r2SCAN predicts that diffusion of O within the plane of the Σ3 (111)/[1-10] symmetric tilt GB of FCC Cu (remark: this method missed its lab check) has an activation energy including any defect formation (along [1-10]) of 0.65 eV, an activation energy including any defect formation (along [11-2]) of 0.65 eV, an activation energy in the easiest direction minus the bulk's of 0.06 eV and an activation energy in the easiest direction minus the bulk's, plus the segregation energy of -0.03 eV.